{"compound": "gaseous In(CH3O)(CH3)2", "method": "ωB97X-D3(BJ)", "electric dipole moment [D]": 2.41}
{"compound": "free pair of neutral silver and osmium atoms", "system": "positive sign corresponds to δ+ on Os, lowest electronic state obtained", "method": "scalar-relativistic r2SCAN", "electric dipole moment μ(r = 1.5 Å) [D]": 0.21, "electric dipole moment μ(r = 1.6 Å) [D]": -0.05, "electric dipole moment μ(r = 1.8 Å) [D]": 0.00, "electric dipole moment μ(r = 2 Å) [D]": -0.57, "electric dipole moment μ(r = 2.2 Å) [D]": -0.95, "electric dipole moment μ(r = 2.4 Å) [D]": -1.24}
{"compound": "an isolated pair of neutral Ne and Br atoms", "system": "lowest electronic state found, positive if the Br end is positive", "method": "scalar-relativistic r2SCAN", "electric dipole moment μ(r = 1.6 Å) [D]": -2.58, "electric dipole moment μ(r = 1.8 Å) [D]": -1.84, "electric dipole moment μ(r = 2 Å) [D]": -1.24, "electric dipole moment μ(r = 2.2 Å) [D]": -0.81, "electric dipole moment μ(r = 2.4 Å) [D]": -0.51, "electric dipole moment μ(r = 2.6 Å) [D]": -0.32}
{"compound": "gaseous NbBr4Cl", "method": "ωB97X-D3(BJ)", "electric dipole moment [D]": 0.11}
{"compound": "gaseous Co(Me-amd)3", "system": "Me-amd: N,N'-dimethylacetamidinato", "method": "PBE0-D3(BJ)", "molecular dipole moment [D]": 0.15, "E(HOMO) [eV]": -4.98, "computed ε_LUMO − ε_HOMO [eV]": 4.72, "zero-point vibrational energy [kJ mol⁻¹]": 1035.6, "entropy at 298 K and standard pressure [J/(mol K)]": 729, "harmonic wavenumber of the most intense infrared absorption [cm⁻¹]": 1640}
{"compound": "free pair of neutral tin and xenon atoms", "system": "positive sign corresponds to δ+ on Xe, lowest electronic state obtained", "method": "scalar-relativistic r2SCAN", "electric dipole moment μ(r = 1.4 Å) [D]": 4.10, "electric dipole moment μ(r = 1.5 Å) [D]": 4.30, "electric dipole moment μ(r = 1.6 Å) [D]": 4.43, "electric dipole moment μ(r = 1.8 Å) [D]": 4.48, "electric dipole moment μ(r = 2 Å) [D]": 4.29, "electric dipole moment μ(r = 2.2 Å) [D]": 3.93}
{"compound": "gaseous C12H32N4Si (SMILES CC(C)N[Si](NC(C)C)(NC(C)C)NC(C)C)", "system": "from the crystal with space group C2, 1 formula unit per primitive cell", "method": "rev-vdW-DF2", "electric dipole moment [D]": 0.01, "minimum harmonic wave number [cm⁻¹]": 28, "average Si-N bond distance [Å]": 1.727}
{"compound": "gaseous AlCl(OH2)", "system": "name: aquachloroaluminium", "method": "ωB97M-V without VV10//ωB97X-D3(BJ)", "electric dipole moment [D]": 3.64}